wurtzite gallium nitride in P63mc, Na_Ga center, in its lowest form at each charge
functional: HSE
remark: not checked against measurements
ΔEf (q = 0) at a hydrostatic volume change ΔV/V0 = -1.5%: 165 meV
ΔEf (q = 0) at a hydrostatic volume change ΔV/V0 = +1.5%: -167 meV
strain-induced shift in formation energy under -2% in-plane biaxial strain on (001), charge state q = 0: 281 meV
strain-induced shift in formation energy under +2% in-plane biaxial strain on (001), charge state q = 0: -366 meV
change in defect formation energy at -1% strain under uniaxial stress along [100] for charge state 0, most favorable orientation: 51 meV
change in defect formation energy at +1% strain under uniaxial stress along [100] for charge state 0, most favorable orientation: -61 meV

monoclinic hafnia in P21/c, O_i center, in its lowest form at each charge
functional: HSE
remark: not checked against measurements
ΔEf (q = 0) at a hydrostatic volume change ΔV/V0 = -1.5%: 62 meV
ΔEf (q = 0) at a hydrostatic volume change ΔV/V0 = +1.5%: -62 meV
strain-induced shift in formation energy under -2% in-plane biaxial strain on (001), charge state q = 0: 81 meV
strain-induced shift in formation energy under +2% in-plane biaxial strain on (001), charge state q = 0: -93 meV
formation energy relative to the unstrained crystal at -1% strain under [100] uniaxial stress, defect charge 0: -2 meV
formation energy relative to the unstrained crystal at +1% strain under [100] uniaxial stress, defect charge 0: -3 meV

diamond cubic silicon in Fd-3m, Zn_i center, in its lowest form at each charge
functional: HSE
ΔEf (q = 0) at a hydrostatic volume change ΔV/V0 = -1.5%: 95 meV
ΔEf (q = 0) at a hydrostatic volume change ΔV/V0 = +1.5%: -94 meV
strain-induced shift in formation energy under -2% in-plane biaxial strain on (001), charge state q = 0: 120 meV
strain-induced shift in formation energy under +2% in-plane biaxial strain on (001), charge state q = 0: -202 meV
formation energy relative to the unstrained crystal at -1% strain under [110] uniaxial stress, defect charge 0: 30 meV
formation energy relative to the unstrained crystal at +1% strain under [110] uniaxial stress, defect charge 0: -45 meV

3C-silicon carbide, H_i–B_C center, in its lowest form at each charge
functional: HSE
remark: not checked against measurements
ΔEf (q = 0) at a hydrostatic volume change ΔV/V0 = -1.5%: 137 meV
ΔEf (q = 0) at a hydrostatic volume change ΔV/V0 = +1.5%: -135 meV
E_f(ε) − E_f(0) for charge state q = 0, biaxial strain ε = -2% in the (001) plane, most favorable orientation: 189 meV
E_f(ε) − E_f(0) for charge state q = 0, biaxial strain ε = +2% in the (001) plane, most favorable orientation: -331 meV
change in defect formation energy at -1% strain under uniaxial stress along [110] for charge state 0, most favorable orientation: 50 meV
change in defect formation energy at +1% strain under uniaxial stress along [110] for charge state 0, most favorable orientation: -99 meV

β-silicon nitride in P63/m, V_N–P_Si center, in its lowest form at each charge
functional: HSE
remark: not checked against measurements
E_f(strained) − E_f(unstrained) for q = +2 at EF = E_VBM, hydrostatic ΔV/V0 = -1.5%: -54 meV
E_f(strained) − E_f(unstrained) for q = +2 at EF = E_VBM, hydrostatic ΔV/V0 = +1.5%: 35 meV
ΔE_form (-2% biaxial strain, (001) plane, q = +2, EF at VBM): 84 meV
ΔE_form (+2% biaxial strain, (001) plane, q = +2, EF at VBM): -244 meV
strain-induced shift in formation energy for the lowest-energy defect orientation, uniaxial stress along [100], -1% strain, q = +2, EF = E_VBM: -72 meV
strain-induced shift in formation energy for the lowest-energy defect orientation, uniaxial stress along [100], +1% strain, q = +2, EF = E_VBM: -83 meV

rhombohedral LAO, V_O–V_Al center, in its lowest form at each charge
functional: HSE
remark: rough, as the host's stress is far from linear; the supercell may bias an open shell's anisotropy; not checked against measurements
E_f(strained) − E_f(unstrained) for q = -2 at EF = E_VBM, hydrostatic ΔV/V0 = -1.5%: 84 meV
E_f(strained) − E_f(unstrained) for q = -2 at EF = E_VBM, hydrostatic ΔV/V0 = +1.5%: -102 meV
ΔE_form (+2% biaxial strain, (001) plane, q = -2, EF at VBM): -482 meV
strain-induced shift in formation energy for the lowest-energy defect orientation, uniaxial stress along [100], -1% strain, q = -2, EF = E_VBM: -169 meV
strain-induced shift in formation energy for the lowest-energy defect orientation, uniaxial stress along [100], +1% strain, q = -2, EF = E_VBM: -139 meV

argutite (germania), V_O–N_O center, in its lowest form at each charge
functional: HSE
remark: not checked against measurements
E_f(strained) − E_f(unstrained) for q = -1 at EF = E_VBM, hydrostatic ΔV/V0 = -1.5%: 99 meV
E_f(strained) − E_f(unstrained) for q = -1 at EF = E_VBM, hydrostatic ΔV/V0 = +1.5%: -112 meV
ΔE_form (-2% biaxial strain, (001) plane, q = -1, EF at VBM): 319 meV
ΔE_form (+2% biaxial strain, (001) plane, q = -1, EF at VBM): -378 meV
strain-induced shift in formation energy for the lowest-energy defect orientation, uniaxial stress along [100], -1% strain, q = -1, EF = E_VBM: 47 meV
strain-induced shift in formation energy for the lowest-energy defect orientation, uniaxial stress along [100], +1% strain, q = -1, EF = E_VBM: -50 meV

α-quartz silica in P3221, As_O center, in its lowest form at each charge
functional: HSE
remark: the supercell may bias an open shell's anisotropy; not checked against measurements
ΔEf (q = 0) at a hydrostatic volume change ΔV/V0 = -1.5%: 95 meV
ΔEf (q = 0) at a hydrostatic volume change ΔV/V0 = +1.5%: -87 meV
strain-induced shift in formation energy under -2% in-plane biaxial strain on (001), charge state q = 0: 256 meV
strain-induced shift in formation energy under +2% in-plane biaxial strain on (001), charge state q = 0: -209 meV
change in defect formation energy at -1% strain under uniaxial stress along [100] for charge state 0, most favorable orientation: 36 meV
change in defect formation energy at +1% strain under uniaxial stress along [100] for charge state 0, most favorable orientation: -98 meV

fcc iridium, Zn_Ir center
functional: GGA-PBEsol
remark: this method missed its lab check
formation energy change ΔE_form for a -1.5% hydrostatic change in cell volume: -26 meV
formation energy change ΔE_form for a +1.5% hydrostatic change in cell volume: 17 meV
change in defect formation energy at -2% biaxial strain in the (111) plane: -94 meV
change in defect formation energy at +2% biaxial strain in the (111) plane: -3 meV
strain-induced shift in formation energy, uniaxial stress along [100], ε = -1%: -11 meV
strain-induced shift in formation energy, uniaxial stress along [100], ε = +1%: 2 meV

rock-salt magnesium oxide, V_Mg–Na_Mg center, in its lowest form at each charge
functional: HSE
remark: the supercell may bias an open shell's anisotropy; not checked against measurements
E_f(strained) − E_f(unstrained) for q = +1 at EF = E_VBM, hydrostatic ΔV/V0 = -1.5%: 124 meV
E_f(strained) − E_f(unstrained) for q = +1 at EF = E_VBM, hydrostatic ΔV/V0 = +1.5%: -132 meV
strain-induced change in formation energy of the defect in charge state +1 with the Fermi level at the valence band maximum, most favourable orientation, (001) biaxial strain of -2%: 255 meV
strain-induced change in formation energy of the defect in charge state +1 with the Fermi level at the valence band maximum, most favourable orientation, (001) biaxial strain of +2%: -226 meV
strain-induced shift in formation energy for the lowest-energy defect orientation, uniaxial stress along [110], -1% strain, q = +1, EF = E_VBM: 66 meV
strain-induced shift in formation energy for the lowest-energy defect orientation, uniaxial stress along [110], +1% strain, q = +1, EF = E_VBM: -21 meV

InGaZnO4 in P2/m, Hg on Ga's site, with its cations ordered, in its lowest form at each charge
functional: HSE
remark: the supercell may bias an open shell's anisotropy; not checked against measurements
ΔEf (q = 0) at a hydrostatic volume change ΔV/V0 = -1.5%: 185 meV
ΔEf (q = 0) at a hydrostatic volume change ΔV/V0 = +1.5%: -181 meV
strain-induced shift in formation energy under -2% in-plane biaxial strain on (001), charge state q = 0: 301 meV
strain-induced shift in formation energy under +2% in-plane biaxial strain on (001), charge state q = 0: -239 meV
formation energy relative to the unstrained crystal at -1% strain under [100] uniaxial stress, defect charge 0: 34 meV
formation energy relative to the unstrained crystal at +1% strain under [100] uniaxial stress, defect charge 0: -35 meV

m-zirconium dioxide, Ni_Zr center, in its lowest form at each charge
functional: HSE
remark: the supercell may bias an open shell's anisotropy; not checked against measurements
E_f(strained) − E_f(unstrained) for q = -1 at EF = E_VBM, hydrostatic ΔV/V0 = -1.5%: -41 meV
E_f(strained) − E_f(unstrained) for q = -1 at EF = E_VBM, hydrostatic ΔV/V0 = +1.5%: 57 meV
ΔE_form (-2% biaxial strain, (001) plane, q = -1, EF at VBM): -146 meV
ΔE_form (+2% biaxial strain, (001) plane, q = -1, EF at VBM): 81 meV
change in defect formation energy at -1% strain under uniaxial stress along [100], charge state -1, Fermi level at the VBM: 20 meV
change in defect formation energy at +1% strain under uniaxial stress along [100], charge state -1, Fermi level at the VBM: -18 meV

alpha-Al2O3 in R-3c, N on O's site next to interstitial Cu, in its lowest form at each charge
functional: HSE
remark: the supercell may bias an open shell's anisotropy; not checked against measurements
E_f(strained) − E_f(unstrained) for q = +1 at EF = E_VBM, hydrostatic ΔV/V0 = -1.5%: 294 meV
E_f(strained) − E_f(unstrained) for q = +1 at EF = E_VBM, hydrostatic ΔV/V0 = +1.5%: -284 meV
ΔE_form (-2% biaxial strain, (001) plane, q = +1, EF at VBM): 391 meV
ΔE_form (+2% biaxial strain, (001) plane, q = +1, EF at VBM): -126 meV
strain-induced shift in formation energy for the lowest-energy defect orientation, uniaxial stress along [100], -1% strain, q = +1, EF = E_VBM: 42 meV
strain-induced shift in formation energy for the lowest-energy defect orientation, uniaxial stress along [100], +1% strain, q = +1, EF = E_VBM: -47 meV